Calculated properties

Ag8 In1 Zn4 [C2/m, no. 12] by DFT (r2SCAN) => bulk modulus B 99 GPa
Ag1 F3 Mg1(10-14) [R-3c, no. 167] by DFT (r2SCAN) => surface energy γ 0.68 J m⁻²
Ta1 Te6 Zr2 [C2/m, no. 12] by r2SCAN+rVV10 => density ρ 7.01 g/cm^3, decomposition energy (negative if stable) 30 meV atom⁻¹, cohesive energy per atom 4.70 eV per atom, DOS at EF 0.40 per eV per atom
Ag8 Rh1 [I4/mmm, no. 139] by DFT (r2SCAN) => density ρ 10.59 g/cm^3, decomposition energy (negative if stable) 76 meV atom⁻¹, cohesive energy per atom 3.08 eV per atom, DOS at EF 0.35 per eV per atom
Cr1 Cu1 O6 Te1 [Pc, no. 7] by r2SCAN+U => maximum on-site magnetic moment 1.79 μB, magnetization 0.12 T, FM stabilisation energy against the most favourable competing order -22 meV per magnetic atom
NiIr3Sb8 [P2/m] by DFT (r2SCAN) => atomic volume 22.4 Å³ per atom
Hf2 Mg1 N3 [P-3m1, no. 164] by DFT (r2SCAN) => atomic volume 11.3 Å³ per atom
In1 O64 Sc31 [Cm, no. 8] by DFT (r2SCAN) => magnetization M 0.00 μ_B/atom
MnFe5Al6 [Cmmm], (132) surface by DFT (r2SCAN) => surface energy γ 1.67 J m⁻²
MgCu4Sb [F-43m] by DFT (r2SCAN) => calculated band gap 0.00 eV
Cd1 Na2 Se4 Sn1 [I-42m, no. 121] by r2SCAN+rVV10 => atomic volume 30.1 Å³ per atom
Bi4 Mg1 O8 [P-1, no. 2] by DFT (r2SCAN) => atomic volume 15.8 Å³ per atom
In27 P26 Sb1 [F-43m, no. 216] by r2SCAN+rVV10 => calculated band gap 0.93 eV
As2 Pb3(01-18) [R-3m, no. 166] by r2SCAN+rVV10 => work function 3.86 eV
SrIn2Bi2 [P63/mmc] by DFT (r2SCAN) => atomic volume 36.2 Å³ per atom
SnTe [Pnma] by the study of doping limits (r2SCAN+rVV10, against HSE06's band edges) => n-type Fermi-level limit below EC -0.19 eV, p-type doping limit above the VBM -0.46 eV, min(n-type doping limit below CBM, p-type doping limit above VBM) -0.46 eV
Al1 Fe14 Ti1(001) [Cmmm, no. 65] by RPBE => adsorption energy of atomic oxygen at the GGA-RPBE level -1.057 eV
melilite-type Ca2ZnGe2O7 by DD-r2SCANH with spin-orbit coupling => DD-r²SCANH direct–fundamental gap difference Eg,dir − Eg 0.00 eV
As1 Mn3 [Cmcm, no. 63] by DFT (r2SCAN) => atomic volume 14.9 Å³ per atom
ThMn2Si2 [I4/mmm] by DFT (r2SCAN) => formation energy per atom -0.64 eV per atom
beta-silver orthovanadate by hybrid DFT (HSE06) => calculated band gap 1.99 eV
Ca1 Li2 Pt3 [P6/mmm, no. 191] by DFT (r2SCAN) => bulk modulus B 105 GPa
In1 Rh1 Sb1 [Cmce, no. 64] by r2SCAN+rVV10 => bulk modulus B 120 GPa
Al24 O48 Se3 Sr16 Te1 [F-43m, no. 216] by DFT (r2SCAN) => magnetization M 0.00 μ_B/atom